DFT results

According to DFT (r2SCAN), a (170)-oriented NbVB₃ surface [Cmcm, orthorhombic] has a workfunction of 4.47 eV. At the DFT (r2SCAN) level, a (211)-oriented Rh₄Zn₃Sb surface [Im3̄m, cubic] shows a workfunction of 4.56 eV. At the DFT (r2SCAN) level, the (211) surface of La2Cu2Sn [P4/mbm] shows a workfunction of 3.25 eV. According to DFT (r2SCAN), a (202̄1)-oriented UIr₃B₂ surface [P6/mmm, hexagonal] has a workfunction of 4.22 eV. At the DFT (PBEsol) level, a (001)-oriented BaAg₃Al₅ surface [Cmcm, orthorhombic] shows a workfunction of 2.93 eV. According to DFT (r2SCAN), a (101)-oriented Ta₂PtBe₂ surface [P4/mbm, tetragonal] has a workfunction of 4.06 eV. At the DFT (r2SCAN) level, the (021) surface of ScPtZn [Cmcm] shows a workfunction of 3.37 eV. According to DFT (r2SCAN), a (112̄6)-oriented CaLu₂Co₉ surface [R3̄m, rhombohedral] has a workfunction of 3.54 eV. According to DFT (r2SCAN), a (211̄)-oriented Ti₅N₂ surface [C2/c, monoclinic] has a workfunction of 3.22 eV. Experimentally, MoSi2 (I4/mmm) has a work function of 4.73 eV. At the r2SCAN+rVV10 level, a (001)-oriented C11b MoSi₂ surface shows a workfunction of 4.63 eV. According to DFT (r2SCAN), a (112)-oriented SrCu₄Si₃ surface [P4/mmm, tetragonal] has a workfunction of 4.04 eV. According to DFT (r2SCAN), a (001)-oriented Zr₂Pd₃P₃ surface [Pnma, orthorhombic] has a workfunction of 4.51 eV. At the DFT (r2SCAN) level, a (100)-oriented PbRhTe surface [P2₁/c, monoclinic] shows a workfunction of 3.92 eV. According to r2SCAN+rVV10, a (001)-oriented Y₅GaTe₄ surface [I4/m, tetragonal] has a workfunction of 3.17 eV. According to DFT (r2SCAN), a (110)-oriented Gd₃AlO surface [Pm3̄m, cubic] has a workfunction of 2.73 eV. According to DFT (r2SCAN), a (0001)-oriented Pd₂InSe₃ surface [P3̄m1, trigonal] has a workfunction of 4.74 eV. According to DFT (PBEsol), the (010) surface of Hf3AlO [Cmcm] has a workfunction of 3.62 eV. According to DFT (r2SCAN), a (100)-oriented Mn₃Zn₁₁ surface [Cmmm, orthorhombic] has a workfunction of 4.40 eV. According to DFT (r2SCAN), a (110)-oriented Sc₂RhAl surface [Fm3̄m, cubic] has a workfunction of 3.28 eV. According to DFT (r2SCAN), a (111)-oriented Pd₂Se surface [Pnma, orthorhombic] has a workfunction of 5.13 eV. At the DFT (r2SCAN) level, a (101̄0)-oriented KSr₆ surface [R3̄, rhombohedral] shows a workfunction of 2.53 eV. According to DFT (r2SCAN), the (321) surface of Nb8Os [I4/mmm] has a workfunction of 3.69 eV. At the DFT (r2SCAN) level, a (011̄8)-oriented ScMg₃Rh₄ surface [R3̄m, rhombohedral] shows a workfunction of 4.20 eV. According to DFT (r2SCAN), a (102)-oriented Tb₂Al surface [Pnma, orthorhombic] has a workfunction of 2.81 eV. At the DFT (PBEsol) level, the (101) surface of DyB2C2 [P4/mbm] shows a workfunction of 2.90 eV. At the DFT (r2SCAN) level, a (210)-oriented A15 V₃Au surface shows a workfunction of 4.16 eV. According to DFT (r2SCAN), a (310)-oriented W₃Ni₂N surface [P4₁32, cubic] (no spin) has a workfunction of 4.54 eV. According to DFT (r2SCAN), a (101)-oriented Na₂Au₂Sn surface [C2/c, monoclinic] has a workfunction of 3.73 eV. According to DFT (r2SCAN), a (112̄2)-oriented Ca₅CuPb₃ surface [P6₃/mcm, hexagonal] has a workfunction of 3.09 eV. At the DFT (r2SCAN) level, a (0001)-oriented La₂Pt₃Ge surface [R3̄m, rhombohedral] shows a workfunction of 2.31 eV. According to DFT (r2SCAN), a (110)-oriented Fe₂MnAl surface [I4/mmm, tetragonal] has a workfunction of 4.26 eV. At the DFT (r2SCAN) level, the (10-12) surface of Zr5Sb3O [P63/mcm] shows a workfunction of 3.63 eV.